## Cl at the Σ9 (221)[1-10] symmetric tilt grain boundary in bcc Mo, substitutional at Mo site, 1.12 solute atoms/nm²
PBEsol + Landauer transport results
remark: the same calculation in r2SCAN missed its lab check on pure metals' clean boundaries; may not be converged
specific resistance added to the clean boundary's: 0.073 fΩ m²
specific resistance: 0.919 fΩ m²
mean electron reflection probability: 53.2 %
Landauer conductance per area: 0.5791 ×10¹⁵ S/m²